Calculated properties

Within HSE, AgZr2(PO4)3 in R-3c is found to have a calculated band gap Eg of 5.77 eV.

hafnium aluminum carbide (Hf2Al4C5) in R-3m was studied in HSE, where its calculated band gap Eg equals 0.00 eV.

Er2TeS2 in Immm (start: r²SCAN) was studied in GW (G₀W₀@r2SCAN) (remark: 4f levels left out), where its calculated band gap Eg equals 3.09 eV.

GdTiSbO6 in Pna2_1 was studied in HSE, where its calculated band gap Eg equals 4.50 eV.